First-principles data

The (0001) surface of CaSn2I6 in R-3m was studied in DD-RSH-CAM, as a correction to r2SCAN+rVV10, where its electron affinity (EA) from the DD-RSH-CAM hybrid functional equals 3.37 eV and its DD-RSH-CAM ionization energy (IE) of the lowest-energy facet equals 6.39 eV.